First-principles data

* reaction CH3OH* → CH3* + OH* on Ru(10-15) precovered with 2.4 Me-amd per nm², 1.69 nm² cell, Me-amd: N,N'-dimethylacetamidinate: RPBE//rev-vdW-DF2 (remark: the clean surface was searched harder than the layer; the clean surface's cell may differ in width) energy of the transition state less that on the clean surface, both relative to the gas 0.70 eV